Calculated properties

| compound | theory | formation energy per atom [eV per atom] |
|---|---|---|
| trirutile Ta₂CoO₆ | DFT (PBE) | -2.36 |